Computed values

compound, space group, method, result
Fe2 Ge2 U1, I4/mmm, r²SCAN, permittivity at 633 nm (ε1) 1.5; permittivity at 633 nm (ε2) 16
Cs1 Se4 Ti1 Y1, P2_1/m, r2SCAN+rVV10, electron mass (along b) 1.1 m_e; electron mass (at 10° from a) 3.8 m_e; electron mass (at 10° from the normal to the ab plane) 12 m_e